DFT results

Compound  System  Theory  Remark  Result
bare TiN(100)  one impact of a neutral 50 eV Ar atom, incident at 55° from the normal, on a line that passes 1.89 Å from N at the top and 1.72 Å from Ti 0.2 Å below the top, slab at 0 K  r2SCAN molecular dynamics  not checked against measurements; one trajectory, not a mean  Ar kinetic energy after reflection 21.06 eV; ratio of outgoing to incoming kinetic energy for scattered argon 42.1 %; angle of reflection θ_r of Ar relative to the normal 51 °; scattering angle θ of reflected argon (from the direction of incidence) 74 °
initially bare monoclinic HfO2(-111), after adding 5.3 HF per nm²  one impact of a neutral 25 eV Ar atom, perpendicular impact, aimed 1.68 Å laterally from a H atom lying 0.8 Å beneath the top and 1.51 Å from an O atom 1.7 Å beneath the top, 0 K slab  r2SCAN molecular dynamics  not checked against measurements; the total energy wasn't well conserved; one trajectory, not a mean  Ar kinetic energy after reflection 10.49 eV; ratio of outgoing to incoming kinetic energy for scattered argon 42.0 %